Simulation summary

With HSE06 ΔSCF on r2SCAN geometries, we obtain for a Zn atom (neighbours O at 1.89, 1.90 and 1.99 Å; nearest metal In at 3.30 Å; 2.07 Å from the defect) at an O vacancy (charge +2; the missing O was bonded to 1 Ga and 2 Zn; nearest metals Zn at 2.1 Å, Zn at 3.1 Å, Zn at 3.3 Å, Zn at 3.4 Å and In at 3.4 Å) in amorphous InGaZnO4 of low density (5.24 g/cm³) (remark: not checked against measurements; a learned potential made the glass; includes a lasting rearrangement of the glass; without the cell's charged background, about 0.2 eV higher per unit of positive charge) a ΔBE(Zn 2p) relative to the Zn mean in the defect-free film of 1.35 eV.